Calculated properties

Crystal	Symmetry	System	Method	Remark	Result	lab value
GST124	I-4m2	-	PBEsol	-	formation energy 0.00 eV atom⁻¹	GeSb2Te4 (phase not stated): formation enthalpy = -92 kJ/mol
DyZrV2Ga2	Amm2	-	PBE	4f levels left out	calculated band gap on the k-point mesh, which may exceed the true gap (0 if below 0.1 eV) 0.00 eV	-
Ga2AlPAs2	Pm	-2% biaxial strain in the (001) plane	PBEsol	-	d_max from Al to its first coordination shell 2.453 Å; out-of-plane strain ε_⊥ for the (001) orientation 0.991 %	-
Li2AuGa	F-43m	at 5 GPa	r2SCAN	-	density of states within about 0.2 eV of the Fermi energy 0.269 states/eV per atom; average Fermi velocity 11.22 10⁵ m/s	-
LiBiNb2O6	P4/mmm	-	r2SCAN	-	volume 12.8 A^3/atom	-
Sc5Y2N7	R-3m	-	PBE	-	density 4.777 g/cc; average nearest-neighbor distance 2.310 Å; cell length a 3.276 Å; c 56.16 Å; average nearest-neighbor distance at the 6-coordinate Y site 2.385 Å	-
FeCoB2	Pmc21	-1.2% biaxial strain in the (001) plane	PBEsol	-	d_max from Fe to its first coordination shell 2.122 Å; out-of-plane strain ε_⊥ for the (001) orientation 1.472 %	-
germanium monosulfide	-	freestanding sheet	PBE+D3(BJ)	-	ionization potential 4.81 eV	-
Bi5Sb3	R3m	-	r²SCAN+rVV10	-	lowest zone-center optical phonon frequency (negative if imaginary) 30.52 cm^-1	-
RbKH4N2	Pm	-	LDA	-	formation energy -0.54 eV atom⁻¹	-
rock-salt vanadium carbide	-	-	optB86b-vdW	-	density of states within about 0.2 eV of the Fermi energy 0.574 states/eV per atom; average Fermi velocity 4.594 10⁵ m/s	-
Pt3In2	P63/mmc	-2.25% uniaxial strain along [0001]	LAK	-	volume 19.7 A^3/atom	-
ordered Ga0.5Al0.5	R-3m	-3% biaxial strain in the (0001) plane, other dimensions held	PBEsol	doubtful: the k-mesh, or the interpolation on it, may be too coarse	lowest zone-center optical phonon frequency (negative if imaginary) 98.00 cm^-1	-
scandium phosphate	I-4	-	PBE	-	lowest zone-center optical phonon frequency (negative if imaginary) 47.81 cm^-1	-
B8 beryllium selenide	-	-	HSE06	-	calculated energy band gap 1.11 eV	BeSe (F-43m): band gap = 4.2 eV
Au2PdSn	P-6m2	-	PBEsol	-	density of states within about 0.2 eV of the Fermi energy 0.473 states/eV per atom; unscreened plasma energy averaged over polarisation directions 6.360 eV; bare in-plane plasma frequency ω_p,ab 6.477 eV; intraband plasma energy for polarisation parallel to the c axis 6.119 eV; ⟨ρλ⟩ (orientational average) 10.49 10⁻¹⁶ Ω m²; in-plane ρλ product 10.51 10⁻¹⁶ Ω m²	-